First-principles data

Compound; Case; Functional; Remark; 0 K thermochemical limit for the reaction [eV]
gas-phase DEA channel CF2ICF2I + e⁻ → CF2ICFI⁻ (as loosely bound fragments) + F; parent molecule: tetrafluoro-1,2-diiodoethane; ωB97M-V//ωB97X-D3(BJ); not checked against measurements; 1.56
gas-phase dissociative ionization e⁻ + MoO2Cl2(py) → MoO2Cl(py)⁺ + Cl + 2 e⁻; py: pyridine; r2SCAN-D4//ωB97X-D3(BJ); not checked against measurements; 10.23
gas-phase dissociative electron attachment e⁻ + AcOEt → CH3C(O)OCH2⁻ + CH3; parent molecule: ethyl acetate; ωB97M-V//ωB97X-D3(BJ); not checked against measurements; 3.25
gas-phase ion-pair formation e⁻ + GaBr3(py) → GaBr2(py)⁺ + Br⁻ + e⁻; py: pyridine; r2SCAN-D4//ωB97X-D3(BJ); not checked against measurements; 6.52
the gas-phase dissociative electron attachment e⁻ + MoCl3Br → MoCl3 + Br⁻; -; PBE0-D3(BJ)//ωB97X-D3(BJ); not checked against measurements; -0.42
neutral loss of SiH3 on electron ionization of gaseous Te(SiH3)Cl (products: TeCl⁺ + SiH3 + 2 e⁻); -; CCSD(T)//ωB97X-D3(BJ); not checked against measurements; 11.33
gas-phase dissociative electron attachment e⁻ + AlH(nBu) → Al(nBu) + H⁻; -; CCSD(T)//ωB97X-D3(BJ); not checked against measurements; 1.27
the gas-phase dissociative ionization e⁻ + CoBr(CO) → Co(CO)⁺ + Br + 2 e⁻; -; PBE0-D3(BJ)//ωB97X-D3(BJ); not checked against measurements; 10.99
gas-phase dissociative ionization e⁻ + SiMe2(OH)2 → SiMe2(OH)⁺ + OH + 2 e⁻; -; B2GP-PLYP-D3(BJ)//ωB97X-D3(BJ); not checked against measurements; 11.81
the gas-phase ion-pair formation e⁻ + C2F6 → C2F5⁺ + F⁻ + e⁻; parent molecule: hexafluoroethane; CCSD(T)//ωB97X-D3(BJ); not checked against measurements; 11.29
gas-phase dissociative electron attachment e⁻ + Hnacnac → CH3NC(CH3)CHC(CH3)NH⁻ + CH3; parent molecule: N,N'-dimethyl-2,4-pentanediimine (enamine); r2SCAN-D4//ωB97X-D3(BJ); not checked against measurements; 1.06
reaction IrO2(OH)(g) + e⁻ → IrO(OH)⁺(g) + O⁻(g) + e⁻; -; r2SCAN-D4//ωB97X-D3(BJ); not checked against measurements; 13.17
TeF3⁺ + O + 2e⁻ channel in electron ionization of gaseous TeOF3; -; ωB97M-V//ωB97X-D3(BJ); not checked against measurements; 11.41
RhI⁺ + I + 2e⁻ channel in electron ionization of gaseous RhI2; -; B2GP-PLYP-D3(BJ)//ωB97X-D3(BJ); "not checked against measurements; includes a large, rough spin-orbit shift; a ground state's spin is unsure"; 10.14
the gas-phase dissociative ionization e⁻ + ZnMe(NMe2) → ZnMe⁺ + NMe2 + 2 e⁻; -; CCSD(T)//ωB97X-D3(BJ); not checked against measurements; 10.43
gas-phase dissociative ionization e⁻ + nOctSH → CH3CH2CH2CH2CH2CH2CH2CHSH + H⁺ + 2 e⁻; parent molecule: 1-octanethiol; CCSD(T)//ωB97X-D3(BJ); not checked against measurements; 17.57